Cr5Al (space group Cmmm), (010) surface, 12.1 Å slab by GGA-PBEsol (remark: doubtful) => mean distance to the nearest neighbour 2.426 Å, distance between the film's outermost nuclei 10.41 Å, shortest distance between two atoms 2.338 Å
MgMnPd6 (space group I4mm), (100) surface, 3.9 Å slab by GGA-PBEsol => mean distance to the nearest neighbour 2.633 Å, distance between the film's outermost nuclei 2.301 Å, shortest distance between two atoms 2.574 Å
Ta6V7 (space group R-3m), (10-11) surface, 12.8 Å slab by r²SCAN => mean distance to the nearest neighbour 2.592 Å, distance between the film's outermost nuclei 12.06 Å, shortest distance between two atoms 2.247 Å
ScAlN2 (space group P3m1), (11-20) surface, 6.6 Å slab by r²SCAN => mean distance to the nearest neighbour 1.909 Å, distance between the film's outermost nuclei 5.309 Å, shortest distance between two atoms 1.798 Å
Ta2WB2, (100) film, about 12 Å thick (on the ordered crystal's own axes), with Mo for the outermost Ta by GGA-PBEsol => mean distance to the nearest neighbour 2.169 Å, height between the outermost atoms 10.73 Å, distance from a replaced site to the nearest atom of the rest of the film 2.278 Å
magnesium telluride (space group P42/mnm), (100) surface, 7.8 Å slab by HSE => mean distance to the nearest neighbour 2.760 Å, distance between the film's outermost nuclei 3.721 Å, shortest distance between two atoms 2.760 Å
NiAlP (space group F-43m), (110) surface, 3.8 Å slab by r²SCAN => mean distance to the nearest neighbour 2.296 Å, distance between the film's outermost nuclei 2.013 Å, shortest distance between two atoms 2.279 Å
MgAgCl3 (space group P-31m), (10-10) surface, 17.0 Å slab by r²SCAN => mean distance to the nearest neighbour 2.439 Å, distance between the film's outermost nuclei 16.20 Å, shortest distance between two atoms 2.316 Å
cotunnite-type europium dichloride, (010) surface, 4.4 Å slab by GGA-PBEsol => mean distance to the nearest neighbour 2.838 Å, distance between the film's outermost nuclei 2.754 Å, shortest distance between two atoms 2.838 Å
Ru2CoNi (space group P-6m2), (11-20) surface, 5.2 Å slab by GGA-PBEsol => mean distance to the nearest neighbour 2.436 Å, distance between the film's outermost nuclei 3.760 Å, shortest distance between two atoms 2.413 Å
MgCdO2 (space group Pmmn), (001) surface, 12.8 Å film by HSE => mean distance to the nearest neighbour 2.145 Å, distance between the film's outermost nuclei 11.00 Å, shortest distance between two atoms 2.081 Å
Mn3Fe, (0001) film, about 12 Å thick ({0001} on the underlying hexagonal axes), with Sn for the outermost Fe by GGA-PBEsol => mean distance to the nearest neighbour 2.368 Å, height between the outermost atoms 11.48 Å, distance from a replaced site to the nearest atom of the rest of the film 2.639 Å
IrNi3B2 (space group C2/m), (001) surface, 12.0 Å slab by r²SCAN => mean distance to the nearest neighbour 2.050 Å, distance between the film's outermost nuclei 10.54 Å, shortest distance between two atoms 1.975 Å
Pd8Au (space group I4/mmm), (100) surface, 4.1 Å slab by r²SCAN => mean distance to the nearest neighbour 2.663 Å, distance between the film's outermost nuclei 2.635 Å, shortest distance between two atoms 2.607 Å
Mn5Co (space group Cmmm), (100) surface, 3.5 Å slab by GGA-PBEsol => mean distance to the nearest neighbour 2.360 Å, distance between the film's outermost nuclei 3.768 Å, shortest distance between two atoms 2.332 Å
BaPdSn3, slab model of the (100) surface, t ≈ 10 Å, outermost Pd atoms replaced with Pt by GGA-PBEsol => mean distance to the nearest neighbour 2.826 Å, height between the outermost atoms 7.635 Å, distance from a replaced site to the nearest atom of the rest of the film 2.578 Å
CrAl (space group Imma), (110) surface, 11.0 Å slab by GGA-PBEsol (remark: doubtful) => mean distance to the nearest neighbour 2.403 Å, distance between the film's outermost nuclei 9.869 Å, shortest distance between two atoms 2.195 Å
CsRbCd2P2 (space group P-3m1), (11-20) surface, 4.4 Å slab by HSE => mean distance to the nearest neighbour 2.713 Å, distance between the film's outermost nuclei 6.644 Å, shortest distance between two atoms 2.411 Å
Mn2Fe3 (space group C2/m), (100) surface, 17.2 Å slab by GGA-PBEsol => mean distance to the nearest neighbour 2.380 Å, distance between the film's outermost nuclei 15.93 Å, shortest distance between two atoms 2.369 Å
Y2ScGaN4 (space group C2/m), (010) surface, 4.9 Å slab by r²SCAN => mean distance to the nearest neighbour 2.159 Å, distance between the film's outermost nuclei 3.350 Å, shortest distance between two atoms 2.071 Å
In3Al2NP4 (space group Cm), (010) surface, 3.9 Å slab by HSE => mean distance to the nearest neighbour 2.177 Å, distance between the film's outermost nuclei 3.095 Å, shortest distance between two atoms 1.790 Å
SrZrPI (space group R3m), (11-20) surface, 4.0 Å slab by r²SCAN => mean distance to the nearest neighbour 2.731 Å, distance between the film's outermost nuclei 3.092 Å, shortest distance between two atoms 2.529 Å
Mg2Ru2P (space group P4/mbm), (100) surface, 6.0 Å slab by r²SCAN => mean distance to the nearest neighbour 2.422 Å, distance between the film's outermost nuclei 4.997 Å, shortest distance between two atoms 2.188 Å
NiCu5 (space group P-3m1), (10-10) surface, 8.7 Å film by r²SCAN => mean distance to the nearest neighbour 2.453 Å, distance between the film's outermost nuclei 7.818 Å, shortest distance between two atoms 2.415 Å
MgZr2Ir3 (space group P4/mmm), (110) surface, 9.3 Å slab by r²SCAN => mean distance to the nearest neighbour 2.692 Å, distance between the film's outermost nuclei 7.280 Å, shortest distance between two atoms 2.605 Å
Mg2In7 (space group P-31m), (0001) surface, 14.4 Å film by r²SCAN => mean distance to the nearest neighbour 3.151 Å, distance between the film's outermost nuclei 12.35 Å, shortest distance between two atoms 3.105 Å
BaCu2Se2 (space group Pnma), (001) surface, 10.6 Å slab by HSE => mean distance to the nearest neighbour 2.548 Å, distance between the film's outermost nuclei 8.690 Å, shortest distance between two atoms 2.339 Å
AgCd2AlO4 (space group I-42m), (100) surface, 5.1 Å slab by HSE => mean distance to the nearest neighbour 1.903 Å, distance between the film's outermost nuclei 3.982 Å, shortest distance between two atoms 1.739 Å
Fe4Ni5, (100) film, about 11 Å thick ({110} on the underlying cubic axes), with Mn for the outermost Fe by GGA-PBEsol => mean distance to the nearest neighbour 2.424 Å, height between the outermost atoms 10.53 Å, distance from a replaced site to the nearest atom of the rest of the film 2.523 Å
Ca2MnI6 (space group R-3), 2D sheet, 2-layer by r2SCAN+rVV10 => mean distance to the nearest neighbour 2.975 Å, height between the outermost atoms 10.40 Å, mean spacing of the layers 6.941 Å
InNiO3 (space group Pnma), (001) surface, 10.2 Å slab by r²SCAN => mean distance to the nearest neighbour 1.952 Å, distance between the film's outermost nuclei 9.303 Å, shortest distance between two atoms 1.874 Å
Hf2Sn (space group I4/mmm), (001) surface, 14.4 Å slab by r²SCAN => mean distance to the nearest neighbour 3.012 Å, distance between the film's outermost nuclei 12.61 Å, shortest distance between two atoms 2.998 Å